| Compound | Symmetry | Functional | E_f [eV per atom] |
|---|---|---|---|
| Ga4RhLa | Cmcm | r2SCAN | -0.69 |
| ZrLi2K2S4 | C2/m | r2SCAN | -1.66 |
| PuCuBaSe3 | Cmcm | r²SCAN+rVV10 | -1.72 |
| C12H10N4O2 | P21/c | r²SCAN+rVV10 | -0.15 |
| AlZn2Zr3 | Cmmm | r2SCAN | -0.33 |
| RuSrSbO6 | P312 | r2SCAN | -1.85 |
| RhIn3K3O8 | R-3m | r2SCAN | -1.64 |
| ZnPtSr2 | P2_1/m | r2SCAN | -0.64 |
| VTaTh2N6 | P2_1/c | r2SCAN | -1.55 |
| Sn2Ga3ZnY3 | P-62m | r2SCAN | -0.58 |
| WV | P2_1/m | r2SCAN | -0.07 |
| In3BaGe2 | C2/m | r2SCAN | -0.28 |
| Rb3SF | P4/mbm | r²SCAN+rVV10 | -1.89 |
| Ru4Ir5Zn | P4/mmm | r2SCAN | -0.07 |
| Au2SrF8 | Pnnm | r2SCAN | -2.06 |
| GeIBr | P3m1 | r²SCAN+rVV10 | -0.42 |
| PtNi4Fe | Cmmm | r2SCAN | -0.14 |
| InAu4La2Ge3 | P-4m2 | r2SCAN | -0.67 |
| Ag5Ge | Cmmm | r2SCAN | 0.10 |
| ScGdCs2Se4 | P-3m1 | r²SCAN+rVV10 | -1.93 |
| LiTl2MnI6 | P-1 | r²SCAN+U+rVV10 | -0.74 |
| Ga2Ir4FeMn | P4/mmm | r2SCAN | -0.45 |
| In2CuCa | Cmcm | r2SCAN | -0.41 |
| Hf2N (dihafnium nitride) | R-3m | r2SCAN | -1.26 |
| RuLiRb2F6 | Fm-3m | r2SCAN | -2.67 |
| SnSrN2 | I-42d | r2SCAN | -0.49 |
| Sr3Ga3Al2 | Cmcm | r2SCAN | -0.46 |
| Mn2AsP | Pmma | r2SCAN | -0.46 |
| Bi2Ba2Se5 | Ima2 | r²SCAN+rVV10 | -1.22 |
| NpCaNa2O4 | P2/m | r2SCAN | -2.79 |
| MoCs2As2O9 | P-1 | r2SCAN | -1.82 |
| Re4YSi2 | P4_2/mnm | r2SCAN | -0.52 |